First-principles data

We ran r2SCAN on the F_{i}–V_{Si} pair in 4H-carborundum (quasi-cubic Si site, spin moment 1 μB in charge state -2 and 0 μB in charge state -3) (remark: such energies were too low in their lab check) and found that its vertical optical transition energy for electron ionization at q = -3 is 0.32 eV and its vertical emission energy for recombination of a valence band hole with the defect in charge state -3 is 2.29 eV.
When Si on Ga's site in free-standing monolayer GaTe is calculated with r²SCAN+rVV10 + spin-orbit coupling (remark: such values missed their lab check), the (0/+1) level relative to the valence band maximum is 1.26 eV, the donor ionization energy (0/+1) is 0.46 eV, the absolute (+1/0) transition level (vacuum level = 0) is -4.15 eV, the acceptor ionization energy (-1/0) is 1.68 eV, the (-1/0) level's depth below the conduction band minimum is 0.03 eV and the absolute (0/-1) transition level (vacuum level = 0) is -3.73 eV.